Calculated properties

r²SCAN+rVV10 gives a free-standing (111) film of 5 cation layers cut from polar orthorhombic (Pca21) HfO2 (polar axis c, with 2 H2O taken up on each face and 1 × (H⁺ taken off on the positive face and H⁺ added on the negative face) per 45 Å² cell) (remark: not checked against measurements; sensitive to the arrangement of H; the k-mesh can miss a band edge) an electron affinity (from the bulk band edge, polarization's positive face) of 1.20 eV and an electron affinity (from the bulk band edge, polarization's negative face) of 1.53 eV.
r²SCAN+rVV10 gives a free-standing (110) film of 6 cation layers cut from tetragonal (P42/nmc) Hf0.5Zr0.5O2 (indexed on a 3.6 × 3.6 × 5.2 Å cell, Hf and Zr in alternate planes, with 2 × (O added as a peroxide) on each face per 26 Å² cell) (remark: not checked against measurements; it may have no barrier to the lower form; only metastable; the k-mesh can miss a band edge) an electron affinity (from the bulk band edge, mean of both faces) of 4.78 eV.
one-shot HSE06 on r²SCAN+rVV10 orbitals and geometries predicts that a vacuum-separated ZrO2 (011) slab containing 12 cation planes and constructed from the non-centrosymmetric orthorhombic structure (space group Pca2_1) (spontaneous polarization along c, positive termination takes up 1 OH⁻ and negative termination 1 H⁺, both per 38 Å²) (remark: not checked against measurements; sensitive to the arrangement of H; the k-mesh can miss a band edge) has an electron affinity (from the bulk band edge, polarization's positive face) of 2.44 eV and an electron affinity (from the bulk band edge, polarization's negative face) of 1.18 eV.
one-shot HSE06 on r²SCAN+rVV10 orbitals and geometries gives an unsupported 3-cation-layer slab model of the brookite TiO2 (010) surface (indices in the a, b, c = 9.2, 5.4, 5.1 Å setting, adsorbate-free) (remark: not checked against measurements; one-shot gaps come out too wide in this compound; the k-mesh can miss a band edge) an electron affinity (mean of both faces) of 3.43 eV and a calculated band gap (counting any surface states) of 5.11 eV.
one-shot HSE06 on r²SCAN+rVV10 orbitals and geometries gives a free-standing (001) film of 6 cation layers cut from β (C2/m) Ga2O3 (indexed on a 12.2 × 3.0 × 5.8 Å cell, 2×1 cell, with 4 H2O taken up on each face per 37 Å² cell) (remark: not checked against measurements; some molecules are loosely bound and turn easily; sensitive to the arrangement of H; the k-mesh can miss a band edge) an electron affinity (from the bulk band edge, mean of both faces) of 4.06 eV.
one-shot HSE06 on r²SCAN+rVV10 orbitals and geometries predicts that a substrate-free film of 10 cation layers cut parallel to (11-20) from a wurtzite-type ZnO crystal (P63mc) (29 Å² surface cell, 1 × (one O swapped for 2 F) on each of the top and bottom faces) (remark: not checked against measurements; the k-mesh can miss a band edge) has an electron affinity (from the bulk band edge, mean of both faces) of 5.03 eV.
r²SCAN+rVV10 predicts that a free-standing (100) film of 3 cation layers cut from body-centred tetragonal (P42/mnm) GaN (indices in the a, b, c = 5.5, 5.5, 3.2 Å setting, adsorbate-free) (remark: not checked against measurements; the k-mesh can miss a band edge) has an electron affinity (from the bulk band edge, mean of both faces) of 3.62 eV.